Simulation summary

monoclinic AsCaLi2P [Cm] | HSE06 hybrid DFT (remark: doubtful: it includes the strain energy of another functional's geometry) | energy relative to the I4mm ordering: -3.404 meV/atom
triclinic AsCa4K4P3 [P-1] | HSE06 hybrid DFT | energy relative to the I4mm ordering: -0.204 meV/atom
orthorhombic FeMnO7Sr3 [Cmcm] | HSE06 hybrid DFT (remark: not the ground state; doubtful: it includes the strain energy of another functional's geometry) | energy relative to the I4mm ordering: -6.455 meV/atom
orthorhombic LaO4SrV [Cmcm] | HISS (remark: doubtful: it includes the strain energy of another functional's geometry) | energy relative to the I4mm ordering: 8.400 meV/atom
orthorhombic AsGeRu2Sr [Fmm2], Fmm2 ordered phase | vdW-DF3-opt1 (remark: doubtful: it includes the strain energy of another functional's geometry) | energy relative to the I4mm ordering: 0.666 meV/atom
tetragonal In3N7Sc4 [I4/mmm], ordering with I4/mmm symmetry, 19% of pairs unlike | DFT (PBEsol) | energy relative to the I4mm ordering: -18.59 meV/atom
tetragonal MoPdVW [P4mm], ordering with P4mm symmetry, 43% of pairs unlike | PET-OMat-S (machine-learned potential) | energy relative to the I4mm ordering: -37.38 meV/atom
orthorhombic CoGdPbSi2 [Aem2] | HISS (remark: doubtful: it includes the strain energy of another functional's geometry) | energy relative to the I4mm ordering: -55.15 meV/atom